Calculated properties

Calculations on a two-dimensional (2D) nanosheet of BiSnSbTe4 with HSE06@PBE yield an electron affinity χ of 4.25 eV. With TPSS, we obtain for a two-dimensional (2D) nanosheet of Bi3Sb3Se2STe6 (remark: doubtful) an electron affinity χ of 4.87 eV. With DFT-PBE, we obtain for a two-dimensional (2D) nanosheet of ZrHf2S3Se3 (+2% uniaxial strain along a shortest lattice vector, other dimensions held) an electron affinity χ of 5.09 eV. With revPBE, we obtain for a sheet of ZrNCl (-2.4% biaxial strain in its plane) an electron affinity χ of 4.13 eV. With DFT-PBE, we obtain for a two-dimensional (2D) nanosheet of GaInTe2 an electron affinity χ of 3.95 eV. With PW91, we obtain for a two-dimensional (2D) nanosheet of SnTiF8 an electron affinity χ of 6.87 eV. With DFT-PBE, we obtain for a two-dimensional (2D) nanosheet of MoTe2 (-2.4% biaxial strain in its plane) an electron affinity χ of 3.65 eV. Calculations on a two-dimensional (2D) nanosheet of MoW3Te8 with DFT-PBEsol yield an electron affinity χ of 3.61 eV. With revPBE, we obtain for a two-dimensional (2D) nanosheet of Sn2HfSe6 (-0.75% biaxial strain in its plane) an electron affinity χ of 5.19 eV. Calculations on a two-dimensional (2D) nanosheet of PtS2 (+4% biaxial strain in its plane) with DFT-PBE yield an electron affinity χ of 4.80 eV. With DFT-PBEsol, we obtain for a two-dimensional (2D) nanosheet of LaTe2I2 an electron affinity χ of 4.56 eV. Calculations on a sheet of MoO3 (+2.4% biaxial strain in its plane) with DFT-PBE yield an electron affinity χ of 6.60 eV. With DFT-PBE, we obtain for a two-dimensional (2D) nanosheet of GeTe an electron affinity χ of 3.37 eV. With HSE06@PBE, we obtain for a two-dimensional (2D) nanosheet of SnSe2 (+1% biaxial strain in its plane) an electron affinity χ of 5.16 eV. With HSE06@PBE, we obtain for a sheet of MoSe2 (on the lattice of MoS2) an electron affinity χ of 3.43 eV. Calculations on a sheet of InGaSSe (+4.8% uniaxial strain in its plane, at right angles to a shortest lattice vector) with DFT-PBE (remark: doubtful) yield an electron affinity χ of 4.95 eV.